We ran transition-state theory on optB88-vdW//r2SCAN+rVV10 on the reaction [C6H6N]* + Ru(EtCp)2 → EtCp* + [C6H6N]Ru(EtCp) (Ru(EtCp)2 = bis(ethylcyclopentadienyl)ruthenium) at a full inhibitor layer of aniline (bound by aniline + OH* → C6H6N* + H2O; 4.2 per nm²) on amorphous HfO2 with 6.7 OH per nm² (1.19 nm² cell, gas at 10 Pa) (remark: not checked against measurements; from a constrained structure, not a true saddle; one patch of a glass that a learned potential made; with estimated vibrations) and found that its log10 of the forward rate constant from the adsorbed state (s⁻¹) at 250 °C is -41.9.
We ran r2SCAN-D4//PBE0-D3(BJ) on the gas-phase reaction AlMe2Cl + H2O → AlMe2(OH) + HCl (remark: not checked against measurements) and found that its ΔrH(298 K) is 29.2 kJ/mol.